Computed values

| Crystal | Space group | Functional | Result |
|---|---|---|---|
| Li2MgSiS4 | Pmn21 | PBE0 | theoretical direct band gap 5.22 eV; density ρ 2.01 g/cm^3; energy above the lowest-energy combination of other phases -5 meV per atom |
| CsCaPO$_4$ (cesium calcium orthophosphate) | No. 11 | HSE06 | theoretical direct band gap 6.66 eV |